Q: What does rSCAN give for tetragonal MnTa3 (P4/mmm)?
A: The density of states within about 0.2 eV of the Fermi level is 0.994 states/eV per atom and the mean Fermi velocity is 4.538 10⁵ m/s.

Q: What does GFN1-xTB (tight binding) give for tetragonal Ga2InP3 (I-4m2) (ε_biax = -1.2% in the (001) plane)?
A: The lowest optical phonon at the zone centre (negative if imaginary) is 65.55 cm⁻¹.

Task: estimate the RPA@r2SCAN result for BaSrNb2O6 (Fm-3m).
Answer: formation energy -3.0 eV per atom

Q: What does PBEsol give for tetragonal Co2Yb (I41/amd) (remark: doubtful)?
A: The density of states within about 0.4 eV of the Fermi level is 2.636 states/eV per atom and the spin polarisation near the Fermi level is -61.05 %.

Q: What does r²SCAN give for monoclinic Zn4Cd2S2TeSe3 (C2) (same cell size and shape as Mg2Zn4S2TeSe3)?
A: The calculated smallest direct gap is 1.531 eV.

Task: estimate the LDA result for γ-GaSe (strained +1.5% in shear between [11-20] and [1-100]).
Answer: energy relative to the unstrained cell 0.639 meV/atom and shear stress 0.575 GPa

Task: estimate the PET-OMat-S (machine-learned potential) result for tetragonal Fe2Mn4GeSi (P-4m2).
Answer: elastic constant C44 146.1 GPa, Poisson's ratio (Hill average) 0.270, longitudinal speed of sound in a polycrystal 6.923 km/s, transverse speed of sound in a polycrystal 3.884 km/s and elastic Debye temperature 573.5 K

Q: What does HSE06 give for NbCoNiSi2 (F222) (remark: doubtful)?
A: The highest zone-centre vibration of the computed cell is 551.2 cm⁻¹ and the energy of mixing from NbNi2Si2 and NbCo2Si2 in the I4/mmm structure is -36.55 meV/atom.

Task: estimate the PBEsol result for Li6YLuP4 (C2/m) (remark: without LO-TO splitting).
Answer: highest zone-center phonon 507 cm⁻¹

Task: estimate the LDA result for tetragonal ZnCu2Au (P4/mmm).
Answer: density of states within about 0.2 eV of the Fermi level 0.306 states/eV per atom and mean Fermi velocity 9.897 10⁵ m/s

Q: What does r²SCAN give for AgCNS (C2/c) (at 8 GPa)?
A: The lowest optical phonon at the zone centre (negative if imaginary) is 28.08 cm⁻¹, the mean electronic relative permittivity is 5.438 and the long-wavelength refractive index (mean over directions) is 2.332.

Experimentally, Zn2GeO4 (R-3) has a density of 4.823 g/cm³.
Q: What does r²SCAN give for Zn2GeO4 (Imma)?
A: The density is 6.028 g/cm³, the mean distance to the nearest neighbour is 1.873 Å, the lattice constant a is 5.863 Å, the lattice constant b is 11.83 Å, the lattice constant c is 8.496 Å and the mean distance from the Ge site to its 4 nearest neighbours is 1.775 Å.

Q: What does PET-MAD-S 1.6 (machine-learned potential) give for Cd2SbI (I-42d)?
A: The elastic constant C44 is 9.41 GPa, the highest zone-centre vibration of the computed cell is 200.2 cm⁻¹, the Poisson's ratio (Hill average) is 0.368, the longitudinal speed of sound in a polycrystal is 2.613 km/s, the transverse speed of sound in a polycrystal is 1.193 km/s and the elastic Debye temperature is 119.1 K.

Q: What does evGW0@r2SCAN give for orthorhombic Al3Ir3ZrHf2Mg3 (Imm2)?
A: The calculated band gap is 1.6 eV.

Task: estimate the r2SCAN+rVV10 result for LaScCo4Ni2C2 (I4/mmm).
Answer: density of states within about 0.4 eV of the Fermi level 0.629 states/eV per atom

Task: estimate the GFN1-xTB (tight binding) result for monoclinic ordered PbSe0.8Te0.2 (C2/m) (under uniaxial strain of +1.5% in the [001] direction) (remark: without LO-TO splitting).
Answer: highest zone-center phonon 179 cm⁻¹